Simulation summary

compound & symmetry & system & functional & remark & result \\
\hline
MgLu2Ag & Fm-3m & - & r2SCAN+SOC & - & calculated band gap 0.00 eV \\
Rh4Bi4Se3S & R3 & - & DFT-HSE06 & - & enthalpy of formation -0.59 eV atom⁻¹ \\
L12 Rh3Ta & - & - & BLYP & - & average DOS within approximately ±0.2 eV of the Fermi level 0.630 states/eV per atom; avg. Fermi velocity vF 4.819 10⁵ m/s \\
Cd2Mg2SSe3 & P3m1 & +1% biaxial strain in the (11-20) plane & PET-MAD-S 1.6+D3(BJ) (machine-learned potential) & - & E_strained − E_unstrained 1.325 meV per atom; average in-plane stress (tensile positive) 0.776 GPa \\
Sn & P21/m & - & DFT-PBEsol & - & lowest optical phonon frequency at Γ (imaginary shown as negative) 10.29 cm^-1 \\
La4Ba3O9 & R32 & - & DFT (LDA) & - & hole conductivity effective mass (directional harmonic mean) 2.162 m0 \\
ZnPd2V & P4/mmm & - & DFT-PBEsol & - & single-crystal elastic constant C13 151.4 GPa; single-crystal elastic constant C33 259.7 GPa; single-crystal elastic constant C44 108.8 GPa; polarization-averaged intraband plasma energy 5.004 eV; in-plane Drude plasma frequency 4.865 eV; c-axis Drude plasma frequency 5.272 eV \\
As4O2S2TeSe & Cm & - & HSE06+D3(BJ) & - & lowest optical phonon frequency at Γ (imaginary shown as negative) -212.5 cm^-1 \\
In3GaP2Sb2 & R3m & - & DFT-HSE06 & - & cell volume per atom 28.7 A^3/atom \\
In3NPAs & P3m1 & at 4 GPa & DFT-HSE06 & - & average DOS within approximately ±0.2 eV of the Fermi level 0.073 states/eV per atom \\
Li3Na3TePo2 & Imm2 & - & r2SCAN+D3(BJ)-ATM & - & average electronic part of the relative permittivity 4.606; directionally averaged long-wavelength refractive index 2.146 \\
ordered Sn0.5Ge0.5Te & P4/mmm & - & DFT (LDA) & doubtful: the cell and its end members may not have kept one structure & excess enthalpy over a mechanical mixture of Fm-3m SnTe and Fm-3m GeTe 28.96 meV per atom \\